Computed values

We ran harmonic transition-state theory on optB88-vdW//rev-vdW-DF2 on the surface step SiH$_{3}$CH$_{3}$* → CH$_{3}$* + SiH$_{3}$* on Si-terminated tetragonal MoSi$_{2}$(112) with a preadsorbed Mo coverage of 19.4 nm⁻² (surface cell area 1.24 nm²) (remark: the same calculation in rev-vdW-DF2 missed its lab check on clean surfaces' barriers) and found that its log10 of the reaction probability per collision from the gas (300 °C) is 0.0. When an ordered monolayer of the phosphonic acid C8H19O3P (R-PO(OH)2 → RPO3H* + ½ H2, R = octyl) on bare Ti(0001) is calculated with rev-vdW-DF2 (remark: not checked against measurements; r2SCAN+rVV10's magnetism here may be an artefact; a small difference, which magnifies errors; at one density or more, without spin, though the layer may be magnetic; at one density or more, a packing with broken molecules is lower, so the layer may not last), the reaction energy per added molecule (on going from 3.85 to 4.49 per nm², negative if favourable) is -4.8 eV. We ran PW6B95-D3(BJ)//ωB97X-D3(BJ) on the gas-phase abstraction Rh(C2H4)2(acac) + NH2 → Rh(CH3C(O)CHC(CH2)O)(C2H4)2 + NH3 (acac: acetylacetonate) (remark: the same calculation in ωB97M-V missed its lab check on activation energies) and found that its activation enthalpy at 298 K (from separated reactants, doublet path) is 18.3 kJ/mol. When an ordered monolayer of the aminosilane C12H29NSi (O-H* + R-SiMe2(NMe2) → O-SiMe2R* + HNMe2, R = octyl) on 4H-SiC(0001):OH, with a 1:1 ratio of OH to top-layer Si atoms (molecular coverage 2.04 nm⁻², 1 per periodic cell) is calculated with rev-vdW-DF2 (remark: on the hexagonally stacked one of this polytype's two terraces), the number of gauche bonds in the tails is 0 per cell, the mean number of bonds to the surface is 1 per molecule and the bond length from the molecule's Si to the surface's O is 1.68 Å. When HCOOH on EtCp-precovered Ir(111) (1.9 EtCp/nm²) (surface cell area 1.61 nm²) is calculated with RPBE//rev-vdW-DF2 (remark: the same calculation in rev-vdW-DF2 missed its lab check on clean surfaces), the adsorption energy (negative if bound) is -0.08 eV. We ran rev-vdW-DF2 on r2SCAN+rVV10 geometries on the reaction Ga-O + H2 → Ga-H + H-O of one molecule with one Ga-O bond in Ga$_{2}$O$_{3}$ with an amorphous structure (for cleavage of one 1.79 Å bond selected for a low transition-state energy, where the attacked Ga has 4 O neighbors and the departing O has 2 Ga neighbors, with an Ga–O–Ga angle of 103°) (remark: barely checked against measurements; a learned potential made the glass; other bonds change too; probably about 0.2 eV too low, to judge by coupled cluster on molecules; the search is unsure in glasses with a metal; reducing the cations instead may be far more favourable) and found that its activation barrier (from the molecule's lowest state beside the bond) is 0.43 eV. When an In atom (bonded to 6 O at 2.01 to 2.56 Å) in amorphous In-Ga-O with In:Ga = 1:1 (quenched sample no. 7, free of defects) is calculated with r2SCAN with semicore states (remark: such values missed their lab check, which had only other elements; a learned potential made the glass), the quadrupole coupling C_Q of ¹¹⁵In is -519 MHz. We ran HSE06 on r2SCAN geometries on the O atom (of those within 4 Å) whose 1s level changes most at an O vacancy (charge +2) in amorphous In-Ga-Zn oxide (In:Ga:Zn = 1:1:2) (remark: such values missed their lab check; a learned potential made the glass; some sites aren't minima in HSE06; most sites include a lasting rearrangement of the glass) and found that its size of the quadrupole coupling C_Q of ¹⁷O (mean over the 3 sites where it's bonded to 2 In and 2 Zn) is 2.56 MHz and its size of the quadrupole coupling C_Q of ¹⁷O (mean over the 3 sites where it's bonded to 1 In, 1 Ga and 1 Zn) is 5.49 MHz. When BH$_{3}$* → BH$_{2}$* + H* on Mo(321) already carrying 7.2 × 10¹⁴ Cl adatoms/cm² (surface cell area 1.11 nm²) is calculated with harmonic transition-state theory on r2SCAN+rVV10//rev-vdW-DF2 (remark: the same calculation in rev-vdW-DF2 missed its lab check on clean surfaces' barriers; the layer rearranges into a higher form than its reference, and a lower one may exist; any barrier to entering the layer is left out), the log10 of the reaction probability per collision from the gas (300 °C, if the layer doesn't block it) is 0.0. We ran HISS on interstitial H in a non-crystalline In-Sn-Zn mixed oxide (In:Sn:Zn = 4:1:1 by moles of metal) (simulation cell of 150 atoms, sample ID 5, Fermi level at the conduction band bottom, energies vs. ½H$_{2}$) (remark: a learned potential made the glass; not checked against measurements) and found that its formation energy at the most stable site (charge +1) is -1.39 eV and its formation energy at the most stable site (charge -1, counting only the hydride at -1) is 0.59 eV. We ran LDA on a bilayer of MoSiGeN4 (N-Si-N-Mo-N-Ge-N from the bottom) on MoSi2N4 in AbBcBbA AcCbCcA stacking (stacking written from the bottom layer up, anion sites capitalized, lattice mismatch fully accommodated by strain) (remark: not checked against measurements) and found that its energy relative to AbBcBbA BaAcAaB stacking is 66.21 meV per unit cell, its interlayer spacing between the facing atomic planes is 3.621 Å and its electrostatic potential step (vacuum above minus below) is -567.9 mV. When an O atom (bonded to 3 In and 1 Ga; 3.11 Å from the defect) at interstitial H (charge -1; as a hydroxyl; nearest metals In at 2.5 Å, In at 2.7 Å, In at 2.8 Å, Ga at 2.8 Å and Ga at 2.9 Å) in a-In–Ga–Zn–O with cation ratio In:Ga:Zn = 10:1:1 is calculated with HSE06 on r2SCAN geometries (remark: such values missed their lab check; a learned potential made the glass; it may ionize in a larger cell; metals trap two of the electrons, and in HSE06 such forms are almost never as stable as charge +1), the quadrupole coupling C_Q of ¹⁷O is -2.07 MHz. When the surface reaction CHOH_ads → HCO_ads + H_ads on Ti$_{5}$Si$_{3}$(0001), Si/Ti termination is calculated with rev-vdW-DF2 (remark: not checked against measurements; the program warned about an electronic state), the reaction energy (each species adsorbed separately) is -2.33 eV. We ran r2SCAN+rVV10//rev-vdW-DF2 on CH$_{2}$C(O)CHC(CH$_{2}$)O* dissociation to CH$_{2}$C(O)CHC(CH)O* + H* at the (100) surface of rhodium (remark: not checked against measurements) and found that its reaction energy (each species adsorbed separately) is 0.24 eV. We ran HSE06 on substitutional Pt on the Ga site (Pt$_{\mathrm{Ga}}$) in ordered Ga$_{0.125}$Al$_{0.875}$N [Cm, #8] (alloy with ordered site occupancies) and found that its zero phonon line (hole capture at charge -1) is 2.80 eV, its relaxation energy (hole capture at charge -1) is 0.61 eV, its mean phonon energy (hole capture at charge -1) is 71 meV, its lower bound on the Huang Rhys factor (hole capture at charge -1) is 8.7, its classical barrier to nonradiative capture (hole capture at charge -1) is 1.95 eV and its emission peak if radiative (hole capture at charge -1) is 2.19 eV. We ran r2SCAN with semicore states on an O atom (bonded to 3 Ga at 1.84 to 1.94 Å) in amorphous Ga-Zn-O with Ga:Zn = 5:1 (quenched sample no. 6, free of defects) (remark: such values missed their lab check; a learned potential made the glass) and found that its quadrupole coupling C_Q of ¹⁷O is 5.93 MHz. When an N atom (in C12H30MoN4; bonded to 2 C and Mo) of reacted Mo(NtBu)2(NMe2)2 (split into C10H24MoN3 (on W) and C2H6N (on W)) on clean W(110) (adsorbate coverage of 0.67 per nm²) is calculated with r2SCAN ΔSCF on r2SCAN+rVV10 geometries (remark: its lab check passed, but had no case like this; other products may be lower), the core-level N 1s binding energy (from the Fermi level, calibrated to one measured line) is 397.75 eV. When the reaction O-H* + SiH(NMe2)3 → O-SiH(NMe2)2* + HNMe2 (first ligand exchange) on chlorinated α-Al$_{2}$O$_{3}$(0001) with 5.1 terminal Cl/nm² and 5.1 bridging OH/nm² (1.37 nm² surface cell) is calculated with rev-vdW-DF2//r2SCAN+rVV10 (remark: r2SCAN+rVV10 missed its lab check on barriers), the activation barrier (from an intermediate) is 2.92 eV, the transition-state energy (relative to the separated reactants) is 1.06 eV and the reverse barrier (from an intermediate) is 2.27 eV. We ran r2SCAN with semicore states on an O atom (bonded to 1 In and 2 Ga at 1.83 to 2.09 Å) in a-In–Ga–Zn–O with cation ratio In:Ga:Zn = 2:3:1 (quenched sample no. 5, free of defects) (remark: such values missed their lab check; a learned potential made the glass) and found that its quadrupole coupling C_Q of ¹⁷O is 4.71 MHz. When an In atom (bonded to 6 O at 2.10 to 2.56 Å) in amorphous In-Ga-O with In:Ga = 2:1 (quenched sample no. 7, free of defects) is calculated with LAK on r2SCAN geometries (remark: such values missed their lab check, which had only other elements; a learned potential made the glass; the sign means little, as η is near 1), the quadrupole coupling C_Q of ¹¹⁵In is 218 MHz. We ran r2SCAN on one nitrogen atom introduced into the amorphous Ta$_{50}$N$_{32}$O$_{18}$ structure (avg. over cells, site of lowest energy) (remark: a most stable site has a host atom moved to another place, and a lower one may have been missed; a learned potential made the glass) and found that its distance from N to the nearest host atom is 2.05 Å and its coordination number of N is 4.3. When substitutional Cu on the Y site (Cu$_{\mathrm{Y}}$) in YAG (yttrium aluminum garnet) is calculated with DD-RSH-CAM (remark: this charge state isn't settled), the distance from the Cu atom to its nearest neighbour, O (charge 0) is 1.91 Å, the displacement of the Cu atom from the lattice site (charge 0) is 0.79 Å, the distance from the Cu atom to its nearest neighbour, O (charge -1) is 1.94 Å, the displacement of the Cu atom from the lattice site (charge -1) is 0.72 Å, the distance from the Cu atom to its nearest neighbour, O (charge -2) is 2.32 Å and the displacement of the Cu atom from the lattice site (charge -2) is 0.05 Å. When an In atom (bonded to 6 O; 3.82 Å from the defect) at interstitial H (charge -1; as a hydroxyl; nearest metals Ga at 2.2 Å, Zn at 2.3 Å, In at 2.4 Å, In at 3.0 Å and In at 3.0 Å) in amorphous In-Ga-Zn oxide (In:Ga:Zn = 2:1:1) is calculated with HSE06 on r2SCAN geometries (remark: such values missed their lab check, which had only other elements; a learned potential made the glass; it may ionize in a larger cell; metals trap two of the electrons, and in HSE06 such forms are almost never as stable as charge +1), the quadrupole coupling C_Q of ¹¹⁵In is -141 MHz. When the reaction Si-Si + CH3OH → Si-OCH3 + H-Si of one molecule with one Si-Si bond in amorphous H$_{12}$Si$_{108}$ (a-Si:H, 10 at.% H) (at one 2.43 Å bond picked for a low product, with the attacked Si bonded to 4 Si, and the leaving Si to 4 Si at angles of 62°, 91° and 119° to the bond, before the molecule comes) is calculated with r2SCAN+rVV10 (remark: a learned potential made the glass), the Bader charge of the attacked Si is -0.12 e and the Bader charge of the leaving Si is -0.11 e. We ran r2SCAN + T-matrix and Boltzmann transport on substitutional Ca on the In site (Ca$_{\mathrm{In}}$) in bixbyite indium sesquioxide [Ia$\bar{3}$, #206] (In(C2) site, q = +1, without phonon-carrier scattering) (remark: this method missed its lab check on dopants that give free carriers; the defect's scattering is probably a little low) and found that its lattice thermal conductivity at 300 K (1e17 defects/cm³) is 13.4 W/(m K), its lattice thermal conductivity at 300 K (1e18 defects/cm³) is 13.4 W/(m K), its lattice thermal conductivity at 300 K (1e19 defects/cm³) is 13.1 W/(m K), its lattice thermal conductivity at 300 K (1e20 defects/cm³) is 11.0 W/(m K) and its lattice thermal conductivity at 300 K (1e21 defects/cm³) is 6.13 W/(m K). When interstitial N (N$_{\mathrm{i}}$) in tungsten monocarbide [P$\bar{6}$m2, #187] (N on the C site with the host atom pushed off it, p(N$_{2}$) = 1 bar, assuming no compound formation) is calculated with RPBE on rescaled r2SCAN geometries (remark: not checked against measurements), the log10 of the solubility in N atoms per host atom (100 °C) is -61.5, the log10 of the solubility in N atoms per host atom (400 °C) is -36.3 and the log10 of the solubility in N atoms per host atom (800 °C) is -24.6. When the aqueous cleavage of the Si-O bond of Si(OH)2F-OSiH3 (a cluster model of SiO2) by water (2 further explicit waters, in pure water, associative path) is calculated with DLPNO-CCSD(T)/CBS//B3LYP-D4 plus ωB97M-V/SMD solvation (remark: this method missed its lab check; in ωB97M-V/SMD it lies below a neighboring minimum, so is no barrier from that side), the Gibbs energy of the second transition state relative to the separated reactants (H transfer, 25 °C) is 69.4 kJ/mol and the Gibbs energy of the third transition state relative to the separated reactants (H transfer, 25 °C) is 68.8 kJ/mol. When a Si–Si defect pair (Si$_{\mathrm{As}}$–Si$_{\mathrm{As}}$) in gallium(III) arsenide (lowest-energy configuration for each charge state) is calculated with DD-r2SCAN, the lowest principal value of the elastic dipole (positive if it expands the crystal) (charge 0) is -9.6 eV, the middle principal value of the elastic dipole (positive if it expands the crystal) (charge 0) is 2.7 eV and the highest principal value of the elastic dipole (positive if it expands the crystal) (charge 0) is 4.4 eV. We ran PBE0-D3(BJ)//ωB97X-D3(BJ) on the reactant complex of the gas-phase abstraction Rh(EtCp)(CO)2 + NH2 → Rh(cyclo[C(CH2CH2)CHCHCHCH])(CO)2 + NH3 (doublet) (remark: not checked against measurements) and found that its enthalpy at 298 K relative to the separated reactants is -12.7 kJ/mol. When the gas-phase ligand exchange B(CH3)3 + Si(CH3)3(N(CH3)2) → B(CH3)2(N(CH3)2) + Si(CH3)4 is calculated with transition-state theory with Eckart tunneling on PBE0-D3(BJ)//ωB97X-D3(BJ) (remark: not checked against measurements), the log10 of the rate constant in cm³ molecule⁻¹ s⁻¹ (100 °C, high-pressure limit) is -37.3, the log10 of the rate constant in cm³ molecule⁻¹ s⁻¹ (200 °C, high-pressure limit) is -33.0, the log10 of the rate constant in cm³ molecule⁻¹ s⁻¹ (300 °C, high-pressure limit) is -30.1 and the log10 of the rate constant in cm³ molecule⁻¹ s⁻¹ (400 °C, high-pressure limit) is -28.1. We ran HSE06 on substitutional Hg on the Si site (Hg$_{\mathrm{Si}}$) in β-trisilicon tetranitride [P6$_{3}$/m, #176] (charge +1, spin 3/2, about C1 symmetry, nucleus: N with 2 Si at 1.71 to 1.73 Å and 1 Hg at 2.06 Å, 3.45 Å from the atom with the most spin) (remark: the ground state is unsure) and found that its isotropic ¹⁴N hyperfine coupling a is 7.86 MHz, its axial ¹⁴N hyperfine coupling b (A∥ = a + 2b) is 9.95 MHz, its quadrupole coupling eQVzz/h of ¹⁴N is 3.57 MHz, its field-gradient asymmetry η is 0.12, its net spin on the atom (in its Voronoi cell) is 0.658 electrons and its net s spin on the atom (in its PAW sphere) is 0.017 electrons. When F elimination from adsorbed SiF$_{4}$ to adsorbed SiF$_{3}$ on Si-terminated ZrSi$_{2}$(021) (lattice axes c < a < b) is calculated with harmonic transition-state theory on r2SCAN+rVV10//rev-vdW-DF2 (remark: the same calculation in rev-vdW-DF2 missed its lab check on barriers; DFT didn't follow the whole path), the log10 of the forward rate constant in s⁻¹ (200 °C) is 8.9, the log10 of the forward rate constant in s⁻¹ (300 °C) is 9.4, the log10 of the forward rate constant in s⁻¹ (400 °C) is 9.7, the log10 of the backward rate constant in s⁻¹ (300 °C, per site at unit coverages) is 2.0 and the log10 of the reaction probability per collision from the gas (300 °C) is -3.6.